Calculated properties

With AM05+SOC, we obtain for Nb3Co (Fm-3m) a density of states N(E) averaged over approximately EF ± 0.2 eV of 0.881 states/eV per atom.